Simulation summary

## Zr on Al's site near the interface of amorphous ZrO2 on amorphous Al2O3, 1.0 Å into the amorphous Al2O3 from interface 1, at a site bonded to 5 O
HSE results
remark: one site in one model; the glass itself may hold the carrier; not converged with the cell's size; this method missed its lab check
+1/-1 CTL referenced to the VBM of amorphous ZrO₂: 4.63 eV
depth of the (+1/-1) defect level below the conduction band edge of amorphous ZrO₂: 0.43 eV
+1/-1 CTL referenced to the VBM of amorphous Al₂O₃: 4.64 eV
depth of the (+1/-1) defect level below the conduction band edge of amorphous Al₂O₃: 0.79 eV